First-principles data

BaAg2SnSe4 [I222], Ag vacancy (V_Ag) by DD-RSH-CAM => ε(0/-) − E_v 0.03 eV, E_c − ε(0/-) 1.26 eV